DFT results

a shorted capacitor of tetragonal (P42/nmc) Hf0.5Zr0.5O2 (100) between Rh(110) electrodes, 8 cation planes thick, ordered alloy, clamped to the polar phase's lattice, pseudocubic indices, fourfold axis in the plane along the polar phase's long axis, fcc Rh strained to fit the film, abrupt single-domain model, at the narrower of its two interfaces | r2SCAN+rVV10 (remark: not checked against measurements; the film didn't stay uniform, so its phase and any polarization are only the starting ones; the film reconstructed here) | 2D density of O(film)···Rh(electrode) close contacts 7.6 per nm² | closest O(film)···Rh(electrode) contact 2.00 Å | mean contact distance d(O_film–Rh_electrode) 2.06 Å | 2D density of Zr(film)···Rh(electrode) close contacts 11.4 per nm² | closest Zr(film)···Rh(electrode) contact 2.83 Å | mean contact distance d(Zr_film–Rh_electrode) 3.31 Å
MFM capacitor at 0 V (ferroelectric: tetragonal P4mm PbZr<sub>0.5</sub>Ti<sub>0.5</sub>O<sub>3</sub> (001), both electrodes: Rh (001)), 16 cation planes thick, ending in (Zr,Ti)O2 below and PbO above, ordered alloy, fcc Rh strained to fit the film, single domain, polarized away from the top interface, at the interface that the polarization points toward | r2SCAN+rVV10 (remark: not checked against measurements; the electrode is strained by up to 6.0%; an interface reacted) | 2D density of O(film)···Rh(electrode) close contacts 3.1 per nm² | closest O(film)···Rh(electrode) contact 2.09 Å | mean contact distance d(O_film–Rh_electrode) 2.09 Å | 2D density of Zr(film)···Rh(electrode) close contacts 15.7 per nm² | closest Zr(film)···Rh(electrode) contact 2.57 Å | mean contact distance d(Zr_film–Rh_electrode) 3.25 Å